formula  space group  functional  remark  net magnetization [μB per atom]
cubic Al1 Ni2 Sc1  Fm$\bar{3}$m  DFT (PBEsol)  -  0.00
USbAs  P4/nmm  r2SCAN+rVV10  -  0.00
triclinic B24 O48 Sc7 Ta1  P1  r2SCAN meta-GGA  the magnetic order is undecided  0.03
tetragonal Co8 Cu1 Ni23  P4/mmm  r2SCAN meta-GGA  -  1.02
Nb5Mo  C2/m  r2SCAN meta-GGA  -  0.00
triclinic Bi8 Nb1 O48 Sr16 Y7  P1  r2SCANh  -  0.00
monoclinic O8 Sb3 Ta1  Pc  r2SCAN+rVV10  -  0.00
tetragonal S1 Sc2  P4/nmm  r2SCAN meta-GGA  -  0.12
monoclinic In2 K1 Sb2  C2/m  r2SCAN+rVV10  -  0.00
orthorhombic Bi1 Sc3 Te2  Immm  DFT (PBEsol)  -  0.00
trigonal Nb2 Ni1 Se4  P$\bar{3}$m1  r2SCAN+rVV10  the magnetic order is undecided  0.24
calcite-type AlBO$_3$  -  HSE06 hybrid DFT  -  0.00
PuNi3-type YIr$_3$  -  r2SCAN meta-GGA  -  0.00
Ba16Cu15GaO24  Cm  r2SCAN meta-GGA  -  0.00
PrAgAs2  Pnma  r2SCAN+rVV10  4f moments left out  0.00
tetragonal Ag1 Ge1 In1 Se4  I$\bar{4}$  HSE06 hybrid DFT  -  0.00